formula; symmetry; case; functional; remark; result
YTh3P8; Pm; -; r2SCAN meta-GGA; -; "lattice constant a 7.057 Å; lattice constant b 3.815 Å; lattice constant c 9.522 Å"
triclinic CoRu7Ge4Si4; P1; large pair separation; PET-OMat-S+D3(BJ) (machine-learned potential); -; interaction energy of the pair (negative for attraction) -0.030 eV
24H-CdI2; P3m1; atomically thin sheet, layer count 1; PBE+D3(BJ); -; mean electron effective mass 0.47 electron masses
rhombohedral AgCuAl2 (11-20) surface; R3m; slab thickness = 4.3 Å; DFT (PBEsol); doubtful: it includes the strain energy of another functional's geometry; surface energy 1.4 J/m²